Calculated properties

According to GFN1-xTB (tight binding), monoclinic InAl3GaBP6 in Cm has an InGa4BP6–InAl4BP6 mixing energy (Cm endmembers as reference) of -23.81 meV per atom.